{"formula": "TaAlCo4", "sg": "F-43m", "xc": "HSE06", "remark": "without LO-TO splitting", "highest zone-center phonon [cm-1]": 407}